vdW-DF3-opt2 predicts that TiNb2Ru2N5 [#156] has a theoretical bandgap energy of 0.0 eV. LDA gives KNa4CuO2Se [#123] (uniaxially strained by +3% along [001], zero transverse strain) an E(ε) − E(0) of 5.440 meV per atom and a uniaxial stress (+ tensile, − compressive) of 2.731 GPa.